First-principles data

Compound	Space group	Functional	Remark	Result
CdHg₃SeTe₃	R3m, no. 160	B3PW91	-	calculated E_gap 0.50 eV
SeTeW	Pm, no. 6	DFT-LDA	doubtful: it includes the strain energy of another functional's geometry	formation energy per atom -0.33 eV atom⁻¹
Ag₂Se₂Sr	P-3m1, no. 164	DD-r2SCANH	-	calculated E_gap 1.79 eV
AcF₂I	P-3m1, no. 164	HSE06+D3(BJ)	-	lowest Γ-point phonon frequency excluding acoustic modes (imaginary reported as negative) 36.37 1/cm